Calculated properties

Calculations on a Zn atom (bonded to 3 O; 3.51 Å from the defect) at an O vacancy (charge 0; the missing O was bonded to 2 Ga and 1 Zn; nearest metals Ga at 1.6 Å, Ga at 1.7 Å, Zn at 2.6 Å, Ga at 3.3 Å and Zn at 3.5 Å) in amorphous InGaZnO4 of low density (5.24 g/cm³) with DFT-r2SCAN (remark: such values missed their lab check; a learned potential made the glass) yield a zinc-67 quadrupolar coupling C_Q of 53.5 MHz and a quadrupolar asymmetry parameter ηQ of 0.23.